When an H atom (of a hydroxyl; nearest O at 0.991 and 1.75 Å; its O has In at 2.16 Å (which has 6 O), In at 2.27 Å (6 O), In at 2.32 Å (6 O)) at interstitial H (charge -1; as a hydroxyl; nearest metals In at 2.5 Å, In at 2.7 Å, In at 2.7 Å, In at 2.7 Å and In at 2.8 Å) in a-InGaO (In:Ga = 2:1) is calculated with HSE06 on r²SCAN geometries (remark: such values missed their lab check, which had only other elements; a learned potential made the glass; metals trap two of the electrons, and in HSE06 such forms are almost never as stable as charge +1; includes a lasting rearrangement of the glass), the ²H quadrupole coupling constant C_Q is 0.214 MHz and the asymmetry ηQ of the quadrupole coupling tensor is 0.06.